With r2SCAN, we obtain for an O atom (bonded to 2 In and 2 Ga; to 2 In and 1 Ga without the defect; 2.48 Å from the defect) at an O vacancy holding one H (charge -1; as H on metal; the missing O was bonded to 1 In and 3 Ga; nearest metals Ga at 1.7 Å, Ga at 1.9 Å, Ga at 2.2 Å, In at 2.5 Å and Ga at 3.4 Å) in amorphous In-Ga oxide (In:Ga = 1:2) (remark: such values missed their lab check; a learned potential made the glass; it may ionize in a larger cell; metals trap two of the electrons, and in HSE06 such forms are almost never as stable as charge +1) a NQCC C_Q for ¹⁷O of -2.79 MHz and an asymmetry parameter η of the electric field gradient tensor of 0.17.

Calculations on an O atom (bonded to 2 Ga and 1 Zn; 3.16 Å from the defect) at interstitial H (charge -1; as a hydroxyl; nearest metals Zn at 2.4 Å, Zn at 2.5 Å, Ga at 2.6 Å, Ga at 2.8 Å and Zn at 3.0 Å) in amorphous Ga-Zn oxide (Ga:Zn = 1:1) with r2SCAN (remark: such values missed their lab check; a learned potential made the glass; metals trap two of the electrons; includes a lasting rearrangement of the glass) yield a NQCC C_Q for ¹⁷O of 4.85 MHz and an asymmetry parameter η of the electric field gradient tensor of 0.78.

Calculations on F out-diffusion at the Ni-terminated δ-Ni2Si(100) surface (a, b, c labelled so that b < a < c, 1.9 F atoms per square nanometre, from the lowest-energy site no deeper than 2.15 Å to the lowest-energy site on the surface) with BEEF-vdW on rescaled rev-vdW-DF2 geometries (remark: not checked against measurements; the saddle leads to a state with a displaced host atom) yield an overall activation energy (no ZPE) of 0.33 eV.

Calculations on hexafluoroacetylacetone (enol) adsorbed on fluorinated bixbyite Y2O3(111), with 3.1 bridging F per nm² (coverage 0.52 per nm², intact) with RPBE-D3//r2SCAN+rVV10 (remark: not checked against measurements; at best metastable, as a reacted form is lower in r2SCAN+rVV10) yield an adsorption energy, defined as E(adsorbate/surface) − E(surface) − E(free adsorbate) of -1.54 eV.

Calculations on an added Mg atom in a-SiOCN (11% H) (charge q = +2, EF − E_VBM = Eg/2, mean of the per-cell minimum-energy sites) with r2SCAN+rVV10 on r2SCAN geometries (remark: not checked against measurements; the glass is a bond-switching model) yield a formation energy in the Mg-rich limit (bulk Mg reference) of 0.41 eV and an incorporation energy relative to an isolated Mg atom of -1.40 eV.

Calculations on Al_Ga-V_O in beta-Ga2O3 (space group C2/m) (mean bond lengths 1.91 Å to the 3 Ga neighbours of the O site and 2.00 Å to the 6 O neighbours of the Ga site, net magnetization 0 μB at charge +2 and 1 μB at charge +1, metastable configuration of charge +2) with r2SCAN (remark: one charge is never the lowest (negative U); the pair isn't bound at some charges; one vibration describes it poorly; from an extrapolated curve; such values missed their lab check) yield a HR factor, q = +1, starting at the q = +2 geometry of 90.

Calculations on a Zn atom (bonded to 6 O; to 5 O without the defect; 3.15 Å from the defect) at an O vacancy with one H 3.6 Å away (charge -1; as H on metal; the missing O was bonded to 2 In and 1 Zn; the metals nearest to the vacant site are In at 1.6 Å, In at 2.1 Å, In at 2.2 Å, Zn at 2.6 Å and Zn at 3.1 Å) in amorphous mixed oxide of indium, gallium and zinc in the atomic proportions 3:1:1 with r2SCAN (remark: such values missed their lab check; a learned potential made the glass; it may ionize in a larger cell; metals trap two of the electrons, and in HSE06 such forms are almost never as stable as charge +1) yield a ⁶⁷Zn NQCC (C_Q) of -11.8 MHz and an asymmetry parameter η of the electric field gradient tensor of 0.65.

With r2SCAN molecular dynamics, we obtain for the recoil ejection of HfCl2 from the surface of amorphous HfO2 with 6.7 OH per nm², then modified (added HCl: 5.0 per nm²) (E_recoil = 7.127 eV applied to HfCl2 as a whole, directed along the outward surface normal, 4 Hf-O and 1 Hf-Cl surface bonds, Hf 1.85 Å below the topmost atom, 1.19 nm² cell, 0 K, single trajectory) (remark: may be off, as the trajectory didn't conserve energy well; a learned potential made the glass) a ΔE_pot(t = 23.8 fs) of 1.45 eV, a ΔE_pot(t = 52.3 fs) of 3.25 eV, a ΔE_pot(t = 94.3 fs) of 4.65 eV, a ΔE_pot(t = 158.8 fs) of 5.11 eV, a ΔE_pot(t = 229.3 fs) of 5.12 eV and a ΔE_pot(t = 307.3 fs) of 4.82 eV.